HfNbSnB (space group P6₃mc, hexagonal) | GGA-PBE | net magnetization: 0.00 Bohr magnetons per atom
BaSb (space group Pnma, orthorhombic) | GGA-PBE | net magnetization: 0.00 Bohr magnetons per atom
Ni₂SeI (space group Pmmn, orthorhombic) | r²SCAN+rVV10 | net magnetization: 0.20 Bohr magnetons per atom
Ca₂Al₃O₆ (space group I4̄3m, cubic) | r2SCAN meta-GGA | net magnetization: 0.00 Bohr magnetons per atom
Na₂AgSn₂ (space group I4₁/a, tetragonal) | r2SCAN meta-GGA | net magnetization: 0.00 Bohr magnetons per atom
ZrIBr (space group P2₁/m, monoclinic) | r²SCAN+rVV10 | net magnetization: 0.00 Bohr magnetons per atom
Na₂Ti₃Cl₈ (space group R3m, rhombohedral) | GGA-PBE | net magnetization: 0.00 Bohr magnetons per atom
Ba₂OSe (space group R3̄m, rhombohedral) | r²SCAN+rVV10 | net magnetization: 0.00 Bohr magnetons per atom
PoSe₂ (space group C2/m, monoclinic) | r²SCAN+D4 | net magnetization: 0.00 Bohr magnetons per atom
Nb₂Ru₃Si₂ (space group R3m, rhombohedral) | r2SCAN meta-GGA | net magnetization: 0.00 Bohr magnetons per atom
dolomite-type BaTi(BO₃)₂ | GGA-PBE | net magnetization: 0.00 Bohr magnetons per atom
YSbO₃ (space group Pnma, orthorhombic) | r2SCAN meta-GGA | net magnetization: 0.00 Bohr magnetons per atom
WCoBe₂ (space group P4mm, tetragonal) | r2SCAN meta-GGA | net magnetization: 0.00 Bohr magnetons per atom
CrTi₂O₆ (space group C2/c, monoclinic) | GGA-PBE | net magnetization: 0.22 Bohr magnetons per atom
BaU₂Te₄ (space group Cmcm, orthorhombic) | GGA-PBE | net magnetization: 0.84 Bohr magnetons per atom
Sc₃Ti₂Sn₃ (space group P6₃/mcm, hexagonal) | r2SCAN meta-GGA | net magnetization: 0.37 Bohr magnetons per atom
CsAlGeO₄ (space group I4̄, tetragonal) | GGA-PBE | net magnetization: 0.00 Bohr magnetons per atom
Be₅Ga₂Te₈ (space group I4̄m2, tetragonal) | r2SCAN meta-GGA | net magnetization: 0.00 Bohr magnetons per atom
LiCr₄O₂N₃ (space group R3̄m, rhombohedral) | r2SCAN meta-GGA | net magnetization: 0.00 Bohr magnetons per atom
ThNiAl₃ (space group I4mm, tetragonal) | r2SCAN meta-GGA | net magnetization: 0.00 Bohr magnetons per atom
LiAlSe2 (space group Pmc21) | HSEsol | net magnetization: 0.00 Bohr magnetons per atom
Ni₄Al₄GeSi (space group P3m1, trigonal) | r2SCAN meta-GGA | net magnetization: 0.00 Bohr magnetons per atom
Zr3Pt2CuAl3 (space group P-62m) | r2SCAN meta-GGA | net magnetization: 0.00 Bohr magnetons per atom
Ag₂BaTiS₄ (space group Fddd, orthorhombic) | GGA-PBE | net magnetization: 0.00 Bohr magnetons per atom
KTcAs (space group P4/nmm) | r²SCAN+rVV10 (remark: the magnetic order is undecided) | net magnetization: 0.00 Bohr magnetons per atom
NbV₂Al (space group Fm3̄m, cubic) | GGA-PBEsol | net magnetization: 0.00 Bohr magnetons per atom
CsCrBrCl₂ (space group I4/mcm, tetragonal) | r²SCAN+U+rVV10 | net magnetization: 0.80 Bohr magnetons per atom
CdNiAlO₄ (space group C2/c, monoclinic) | r²SCAN+U | net magnetization: 0.00 Bohr magnetons per atom
Zr₂CAs (space group P6₃/mmc, hexagonal) | r2SCAN meta-GGA | net magnetization: 0.00 Bohr magnetons per atom
KMnH₂F₆ (space group P1̄, triclinic) | r²SCAN+rVV10 (remark: the magnetic order is undecided) | net magnetization: 0.40 Bohr magnetons per atom
ZnP2 (space group Pna21) | HSEsol | net magnetization: 0.00 Bohr magnetons per atom
MnO₂ (space group Fd3̄m, cubic) | BEEF-vdW | net magnetization: 0.00 Bohr magnetons per atom